Computed values

We ran PBEsol on r2SCAN+rVV10 geometries on a polar o-phase (Pca21) ZrO2 (100) film with 6 layers of metal ions and vacuum on both sides (polar axis: c, supercell: 1×2 (51 Å²), surfaces: bare, defects per supercell: 2 Sm_Zr + 1 V_O, dopant position: second cation layer) (remark: the same calculation in r2SCAN+rVV10 missed its lab check; the doped film is only metastable with the dopants in the middle; includes a rearrangement of a face with the dopants in the middle) and found that its Sm dopant segregation energy from the center of the film (negative favors segregation) is -0.160 eV per Sm.
We ran PBEsol on r2SCAN+rVV10 geometries on a free-standing (001) film of 6 cation layers cut from polar orthorhombic (Pca21) Hf0.5Zr0.5O2 (polar axis c, Hf and Zr in alternate planes, 1×2 cell, with 2 × (OH⁻ added on the positive face and H⁺ added on the negative face), doped with 2 Sm for Hf and 1 O vacancy per 53 Å² cell, dopants in the outermost cation layer at the polarization's negative face) (remark: the same calculation in r2SCAN+rVV10 missed its lab check; includes a lasting rearrangement of the host; the doped film is only metastable with the dopants in the middle; includes a rearrangement of a face with the dopants in the middle) and found that its Sm dopant segregation energy from the center of the film (negative favors segregation) is -0.400 eV per Sm.